Calculated properties

When B1 GeC is calculated with GFN1-xTB (tight binding), the atomic volume is 10.6 Å3/atom.
We ran DFT (r2SCAN) on TaW₂MoN₄ [P3̄m1, trigonal] (biaxial ε∥ = -2.4%, (0001) plane) and found that its relative change in the (0001) interplanar spacing is 1.371 %.
We ran r2SCAN+rVV10 on Ta3NbCo8 [R3m] and found that its electronic DOS in a window of about ±0.4 eV centered on the Fermi energy is 0.993 states/eV per atom, its electron spin polarization in an energy window around EF is 1.45 % and its largest local spin magnetic moment μ_spin is 1.478 μ_B.
When CeGa₂ [P6/mmm, hexagonal] is calculated with DFT (PBEsol), the atomic volume is 21.2 Å3/atom.
When Ge₂AlTaO₆ [P4/mmm, tetragonal] is calculated with PBE0, the calculated minimum vertical band gap is 2.984 eV.
When Sb₃AlAs₄ [Pmm2, orthorhombic] is calculated with DFT (PBE), the atomic volume is 25.2 Å3/atom.
We ran DFT (PBEsol) on MoVSe4 [Pc] and found that its ΔHf is -0.35 eV/atom.
When Sc3Y2Al3N8 [Cm] (-2.4% biaxial strain in the (010) plane) is calculated with DFT (r2SCAN), the effective mass of electrons is 0.42 mₑ.
When YTl₃ [Pm3̄m, cubic] (using the YIn₃ cell parameters) is calculated with DFT (PBE), the electronic DOS in a window of about ±0.2 eV centered on the Fermi energy is 0.420 states/eV per atom.
When Fe₃Ga₃N₄Cl₄ [Imm2, orthorhombic] (+2.4% (001) biaxial strain, out-of-plane dimension fixed) is calculated with DFT (PBEsol), the electronic DOS in a window of about ±0.4 eV centered on the Fermi energy is 0.445 states/eV per atom, the electron spin polarization in an energy window around EF is -22.06 %, the largest local spin magnetic moment μ_spin is 3.412 μ_B, the elastic strain energy is 10.96 meV atom⁻¹ and the average in-plane stress (tensile positive) is 4.966 GPa.
When wurtzite MgTe [P6₃mc, hexagonal] is calculated with MACE-MPA-0 (machine-learned potential), the bulk modulus K is 34 GPa.
We ran DFT (PBE) on TaVN₂ [P6̄, hexagonal] and found that its ΔHf is -1.00 eV/atom.
We ran DFT (PBE) on MnCa₄S₅ [P6̄m2, hexagonal] and found that its largest local spin magnetic moment μ_spin is 4.373 μ_B and its hole eff. mass (directional harmonic avg.) is 2.995 mₑ.
When PbSnSTe [R3m, rhombohedral] (at a pressure of 0.5 GPa) is calculated with DFT (PBEsol) (remark: doubtful: the gap is so narrow that the bands may be crossed or inverted), the calculated minimum vertical band gap is 0.135 eV.
We ran PBE+D3(BJ) on WMoSe₆ [Pmma, orthorhombic] (at a pressure of 2 GPa) and found that its cell parameter a is 9.144 Å, its lattice constant b is 9.099 Å, its lattice parameter c is 5.779 Å, its mass per unit volume is 5.206 g/cm³, its average distance from each atom to its closest neighbor is 2.332 Å and its minimum distance from Mo to its nearest neighbors is 2.235 Å.
We ran DFT (r2SCAN) on Y₂InGaO₆ [P6̄m2, hexagonal] and found that its ΔHf is -2.91 eV/atom.
We ran PET-MAD-S 1.6 (machine-learned potential) on TaMoC₂ [P4/mmm, tetragonal] (remark: without LO-TO splitting) and found that its ω_max(Γ) is 525 1/cm.
We ran DFT (PBEsol) on scotlandite (PbSO₃) (+1% uniaxial strain parallel to [001]) and found that its elastic strain energy is 0.203 meV atom⁻¹ and its uniaxial stress (tension positive) is 0.572 GPa.
We ran DFT (PBEsol) on a sheet of Ni2PClBr2 (+3% uniaxial strain in its plane, at right angles to a shortest lattice vector) and found that its transverse in-plane strain ε_trans is -0.053 %.
When Mg3AsH3 [Pm-3m] is calculated with DFT (PBEsol), the effective mass of electrons is 0.25 mₑ.
We ran DFT (r2SCAN) on NaLi₃V₂F₁₂ [P1, triclinic] and found that its largest local spin magnetic moment μ_spin is 0.960 μ_B.
We ran MACE-MPA-0 (machine-learned potential) on YSc2In2N5 [R-3m] and found that its wavenumber of the lowest-lying optical phonon at the Brillouin zone centre (negative if imaginary) is 66.13 1/cm.
When YZnGaO₄ [R3m, rhombohedral] (biaxial ε∥ = -1.6%, (101̄0) plane) is calculated with SevenNet-0 (machine-learned potential), the elastic strain energy is 3.991 meV atom⁻¹ and the average in-plane stress (tensile positive) is -3.136 GPa.
When Hf3Si3N8 [C2] (at 5 GPa) is calculated with DFT (r2SCAN), the atomic volume is 11.3 Å3/atom.